Calculated properties

| formula | system | method | remark | result |
|---|---|---|---|---|
| Si(111), with one H on each top Si atom | etch step (*Si)2SiF2 + F(g) → (*Si)SiF3 + *Si• (F• breaking the Si-Si back bond; once the site has reacted with 1 HF), 1.15 nm² cell | r2SCAN+rVV10 | the path was followed in a higher electronic state | new Si–F bond length in the product 1.59 angstrom |
| non-crystalline SiO2 carrying 4.1 Si-CH3 moieties per nm² | etch step (*O)3Si(CH3) + HF(g) + NH3(g) → (*O)3SiF + CH4(g) + NH3(g) (HF replacing CH3, with NH3 as the proton's relay), Si site with initial Si-O bond lengths of 1.61, 1.64 and 1.66 Å and Si-C of 1.84 Å, cleavage of the 1.84 Å bond, 1.45 nm² surface cell | r2SCAN+rVV10 | may include the release of crowding strain; one patch of a glass that a learned potential made; one site of one small amorphous model | new Si-F bond length in the product 1.58 angstrom |